W4S7Se (Pm) (+0.5% uniaxial strain along [010]) was studied in rev-vdW-DF2, where its hole eff. mass (directional harmonic avg.) equals 0.639 m₀. cubic barium stannate was studied in r2SCAN meta-GGA (remark: doubtful), where its hole eff. mass (directional harmonic avg.) equals 1.033 m₀. Within mBJ, YLuTa2O8 (C2) (+2.4% biaxial strain in the (001) plane, other dimensions held) is found to have a hole eff. mass (directional harmonic avg.) of 2.268 m₀. Within vdW-DF-cx, ordered ScIn0.5Ga0.5O3 (R3, rhombohedral) is found to have a hole eff. mass (directional harmonic avg.) of 2.865 m₀.